DFT results

Within transition-state theory on r²SCAN+rVV10, tetraisopropoxohafnium adsorbed on a full inhibitor layer of bis(dimethylamino)dimethylsilane (bound by SiMe2(NMe2)2 → SiC4H12N* + C2H6N*; 1.3 per nm²) on bare W(110) (1.48 nm² cell) (remark: not checked against measurements; with estimated vibrations) is found to have an Arrhenius activation energy for molecular desorption (250 °C) of 0.86 eV, a log10 of the attempt frequency for molecular desorption in s⁻¹ at 250 °C of 19.9, a log10 of the molecular desorption rate constant in s⁻¹ at 150 °C of 9.6, a log10 of the molecular desorption rate constant in s⁻¹ at 250 °C of 11.6 and a log10 of the molecular desorption rate constant in s⁻¹ at 350 °C of 12.9.
the gas-phase dissociation TeEtCl → TeCl + C2H5 was studied in ωB97M-V//ωB97X-D3(BJ) (remark: not checked against measurements), where its energy required to break the bond at T = 0 K equals 2.15 eV.
Within rev-vdW-DF2//r²SCAN+rVV10, tetrakis(dimethylamido)hafnium adsorbed on a full inhibitor layer of diethyl sulfide (bound by Et2S → C2H5S* + C2H5*; 2.5 per nm²) on clean ruthenium (0001) surface (lateral cell area: 1.57 nm²) (remark: not checked against measurements) is found to have an E_ads of the molecule (negative = bound) of -0.74 eV.
single K atom on free-standing monolayer 1H-TaS₂ with one S of the top layer substituted by O (saddle-point geometry for through-sheet diffusion) was studied in rev-vdW-DF2, where its height relative to the layer mid-plane (negative below) equals -0.23 Å, its QB(K) equals 0.66 e, its local magnetic moment on the K atom from Hirshfeld partitioning equals 0.00 Bohr magnetons, its net spin magnetization equals 0 Bohr magnetons, its nearest-neighbour K–O distance equals 2.39 Å and its nearest-neighbour K–Ta distance equals 2.70 Å.
wurtzite AlN with Y on 33.3% of the cation sites ((0001) film at +3% biaxial strain, one quasi-random Al32Y16N48 cell) was studied in PBEsol (remark: the same calculation in r2SCAN+rVV10 missed its lab check), where its thickness-extensional coupling factor squared, k_t² equals 22.5 %.
aqueous [CeF(H2O)7]²⁺ (dodecahedral, doublet) was studied in ωB97M-V/SMD//B3LYP-D4 with 12 explicit outer waters (remark: a structure keeps a stray imaginary mode), where its sum of IAO charges on the outer-shell water molecules equals 0.44 e.
Within optB88-vdW//rev-vdW-DF2, the reaction C2H5* → CH3* + CH2* on Ir(211) (remark: not checked against measurements) is found to have a surface reaction energy ΔE, each adsorbate in its own cell of -0.42 eV.
the gas-phase reaction Ir(acac)(cod) + H2 → IrH(cod) + Hacac (acac: acetylacetonato, cod: 1,5-cyclooctadiene) was studied in PBE0-D3(BJ) (remark: not checked against measurements), where its heat of reaction at 298 K (ΔH, negative if exothermic) equals 179.4 kJ/mol and its entropy of reaction at 298 K and 1 bar equals 93 J/(mol K).
Within r²SCAN+rVV10, a C atom (bonded to 3 H and C; one of 2 alike) of intact adsorbed AlMe2(OiPr) on clean α-Al₂O₃(0001) surface (coverage = 0.73/nm2) (remark: at best metastable, as a reacted form is lower) is found to have a r(C-H) of 1.09 Å, a d_C-C of 1.52 Å and a height above the topmost non-hydrogen atom of the adsorbate-free surface of 2.9 Å.
The reaction O-H* + Hf(NMe2)4 → O-Hf(NMe2)3* + HNMe2 (first ligand exchange) on Ge(100)-(2×1) with one OH and one H per dimer, all OH on the same side of the dimer row (1.28 nm² slab cell) was studied in r²SCAN+rVV10, where its zero-point vibrational energy (ZPVE) correction to the adsorption energy of the reactant before it reacts equals 0.00 eV and its ΔE_ZPE of the overall reaction, from separated reactants to separated products equals 0.03 eV.
Within r2SCAN, a Zn atom (bonded to 4 O; 3.62 Å from the defect) at interstitial H (charge -1; as H on metal; nearest metals Zn at 1.6 Å, Zn at 1.8 Å, Zn at 2.6 Å, Ga at 2.9 Å and Zn at 3.2 Å) in amorphous Ga-Zn oxide (Ga:Zn = 1:5) (remark: not checked against measurements; a learned potential made the glass; usually not the lowest form at this charge; without the cell's charged background, about 0.2 eV higher per unit of positive charge; with the core hole its sign may differ) is found to have an initial-state Zn 1s core-level binding energy shift relative to the Zn average in the defect-free film of -0.19 eV and an initial-state ΔBE(Zn 1s) vs. the same atom without the defect of -0.15 eV.
the surface step cyclo[CH₂CH₂CH₂CH₂CH₂]* → cyclo[CH₂CH₂CH₂CH₂CH]* + H* on the Si-terminated C54-TiSi₂(111) surface was studied in r²SCAN+rVV10//rev-vdW-DF2 (remark: the same calculation in rev-vdW-DF2 missed its lab check), where its activation barrier relative to the adsorbed reactant equals 1.48 eV and its Ea,app (from the gas-phase reactant) equals 1.07 eV.